Computed values

Compound  Symmetry  Case  Theory  Remark  Result
Ag1 Bi1 O2  C2/m  -  r²SCAN  -  min. optical phonon freq. at Γ (imag. as negative) 47.95 cm-1; mean high-frequency relative permittivity 5.552; static refractive index n(0) averaged over directions 2.356
Ca1 F6 Rb2 Zn1  Fm-3m  -  GGA-PBEsol  -  min. optical phonon freq. at Γ (imag. as negative) 58.65 cm-1; mean high-frequency relative permittivity 2.346; static refractive index n(0) averaged over directions 1.532; optical birefringence (extraordinary minus ordinary) 0.000
CdI2-type silicon disulfide  P-3m1  -  rev-vdW-DF2  -  min. optical phonon freq. at Γ (imag. as negative) 228.6 cm-1
V2Mo2SSe7  P3m1  -  rVV10  -  min. optical phonon freq. at Γ (imag. as negative) 15.68 cm-1
NiSn4  I4/mmm  +1.2% biaxial strain in the (001) plane  r²SCAN  -  min. optical phonon freq. at Γ (imag. as negative) 24.39 cm-1
ordered Hg<sub>0.25</sub>Zn<sub>0.75</sub>S<sub>0.25</sub>Te<sub>0.75</sub>  Amm2  -  r²SCAN  -  min. optical phonon freq. at Γ (imag. as negative) 24.32 cm-1
ScInAl2N4  C2/m  +1.6% biaxial strain in the (100) plane  GGA-PBEsol  -  min. optical phonon freq. at Γ (imag. as negative) 158.6 cm-1; κ<sub>l</sub>,avg (300 K) 9.581 W m-1 K-1; lattice thermal conductivity (κ<sub>xx</sub> + κ<sub>yy</sub> + κ<sub>zz</sub>)/3 at 300 K with one isotope per element 9.585 W m-1 K-1
Ni1 Si1 V1  C2/m  -  SevenNet-0 (machine-learned potential)  doubtful: it relaxed to a cell whose proportions differ from the given one's by over 8%  min. optical phonon freq. at Γ (imag. as negative) 97.19 cm-1
boron nitride (BN)  P-6m2  uniaxially strained by +0.5% along [0001]  DFT-LDA  -  min. optical phonon freq. at Γ (imag. as negative) 53.03 cm-1
GaAl5SbAs5  P3m1  -4.5% biaxial strain in the (0001) plane, other dimensions held  GGA-PBEsol  -  min. optical phonon freq. at Γ (imag. as negative) 31.02 cm-1
In1 Sb1 Se2  R3m  in the unit cell of AlInSe<sub>2</sub>  GGA-PBEsol  -  min. optical phonon freq. at Γ (imag. as negative) 81.39 cm-1
Ag1 O4 Sb1 Zn1  I-4  -  MACE-MPA-0 (machine-learned potential)  -  min. optical phonon freq. at Γ (imag. as negative) 41.40 cm-1
In2 Mg1 O6 Sn1  R3  uniaxially strained by +1% along [1-100], zero transverse strain  r²SCAN  -  min. optical phonon freq. at Γ (imag. as negative) 137.7 cm-1; mean high-frequency relative permittivity 4.043; static refractive index n(0) averaged over directions 2.011
ordered Cd<sub>0.5</sub>Zn<sub>0.5</sub>Se<sub>0.5</sub>Te<sub>0.5</sub>  P3m1  -3% (0001) biaxial strain  r²SCAN  -  min. optical phonon freq. at Γ (imag. as negative) 21.99 cm-1
As1 K3 O9 Ta2  P-3m1  -  r2SCAN+D3(BJ)-ATM  -  min. optical phonon freq. at Γ (imag. as negative) 164.2 cm-1; mean high-frequency relative permittivity 4.657; static refractive index n(0) averaged over directions 2.158; optical birefringence (extraordinary minus ordinary) -0.004
Cr2 Ta3  I4/mmm  in the unit cell of Ta<sub>3</sub>Mo<sub>2</sub>  PET-OMat-S (machine-learned potential)  -  min. optical phonon freq. at Γ (imag. as negative) 47.80 cm-1